Computed values

[r2SCAN] orthorhombic Sr5Ca [Pmmn], Ba at the Ca position, 1 in 4: length of lattice vector a = 6.216 Å, b = 12.41 Å, unit-cell edge length c = 8.642 Å, average distance from the impurity site to the 12 nearest atoms = 4.339 Å, relative change in volume per atom = 1.422 %
[r2SCAN] tetragonal Ca4AsBiO [I4mm], F at the O position, 1 in 5: length of lattice vector a = 4.618 Å, unit-cell edge length c = 16.41 Å, average distance from the impurity site to the 5 nearest atoms = 2.411 Å, relative change in volume per atom = 0.610 %
[r2SCAN] tetragonal Nb3Ru [P4/mmm], Mo at the Nb position (next to 8 Nb), 1 in 24: length of lattice vector a = 4.552 Å, unit-cell edge length c = 3.212 Å, average distance from the impurity site to the 8 nearest atoms = 2.763 Å, relative change in volume per atom = -0.387 %
[r2SCAN] tetragonal Hf3Si2 [P4/mbm], Nb at the Si position, 1 in 12: length of lattice vector a = 7.082 Å, unit-cell edge length c = 3.635 Å, average distance from the impurity site to the 9 nearest atoms = 2.813 Å, relative change in volume per atom = 1.635 %
[r2SCAN] Sc7InN8 [Pmmm], O substituting for N (site 2 of 5), 1 in 16: length of lattice vector a = 3.194 Å, b = 4.516 Å, unit-cell edge length c = 12.77 Å, average distance from the impurity site to the 6 nearest atoms = 2.300 Å, relative change in volume per atom = -0.255 %
[r2SCAN] orthorhombic Hf2ZrN [Cmmm]: length of lattice vector a = 4.860 Å, b = 9.081 Å, unit-cell edge length c = 3.200 Å, D_calc = 10.87 g/cm³, avg. NN distance r_NN = 2.236 Å, minimum distance between any two atoms = 2.171 Å
[r2SCAN] tetragonal Y4ScSe4 [I4/m], La at the Y position, 1 in 16: length of lattice vector a = 8.856 Å, unit-cell edge length c = 5.741 Å, average distance from the impurity site to the 5 nearest atoms = 2.965 Å, relative change in volume per atom = 1.031 %
[r2SCAN] Au2Cu3InSn6 [Cm]: length of lattice vector a = 12.98 Å, b = 4.318 Å, unit-cell edge length c = 9.308 Å